Calculated properties

At the r²SCAN level, Be on C's site in 4H-SiC (P63mc) (4H polytype, charge +4, on the C site with 4 Si at 1.89 Å) shows a Bader charge of Si (mean over 2 atoms 2.0 Å from the defect's centre) of 2.25 e, a Bader charge of Si (one atom 2.1 Å from the defect's centre) of 2.43 e, a Bader charge of C (mean over 3 atoms 2.3 Å from the defect's centre) of -2.92 e, a Bader charge of Si (mean over 3 atoms 3.0 Å from the defect's centre) of 2.74 e, a Bader charge of Si (one atom 3.1 Å from the defect's centre) of 2.42 e and a Bader charge of C (mean over 3 atoms 3.2 Å from the defect's centre) of -2.70 e.